DFT results

A Ga atom (bonded to 4 O at 1.81 to 1.89 Å; 2.2 Å from the defect's centre; 4.4 Å into the amorphous InGaZnO4 from the interface) at a Ga vacancy with added 2 H (charge -1; 2.4 Å into the amorphous InGaZnO4 from the interface) in a stack of a-SiO2 on a-InGaZnO4 was studied in PBEsol ΔSCF on HSE06 geometries (remark: atoms' shifts narrowly missed their lab check; one small model of the interface; includes a wider rearrangement of the stack; atoms move off their sites), where its Ga 2p core-level shift (CLS) referenced to the same atom in the defect-free cell equals -0.01 eV, its initial-state part of the defect-induced Ga 2p BE shift (same atom, with vs. without the defect) equals -0.07 eV and its final-state (screening) contribution to the Ga 2p binding energy shift relative to the same atom in the defect-free structure equals 0.06 eV.